Computed values

- V6FeAu (Pm-3): DFT-PBE electronic DOS in a window of about ±0.2 eV centered on the Fermi energy 1.056 states/eV per atom
- ScTaPb2Ge2 (C2, No. 5): DFT (LDA) electronic DOS in a window of about ±0.2 eV centered on the Fermi energy 0.460 states/eV per atom
- bcc Fe (Im-3m), +3% biaxial strain in the (001) plane, other dimensions held: DFT (LDA) electronic DOS in a window of about ±0.2 eV centered on the Fermi energy 1.036 states/eV per atom, average band velocity magnitude at E_F 4.000 10⁵ m/s, spin polarization P close to the Fermi level 39.51 %, largest on-site spin moment 2.037 μ_B, E(ε) − E(0) 29.40 meV/atom, direction-averaged in-plane stress σ_ip (positive for tension) 14.22 GPa [experiment: unstrained Fe (Im-3m): ordered moment = 2.2 μB (for Fe, polarized neutron diffraction)]
- CdCu2 (I4/mmm): DFT-PBE electronic DOS in a window of about ±0.2 eV centered on the Fermi energy 0.293 states/eV per atom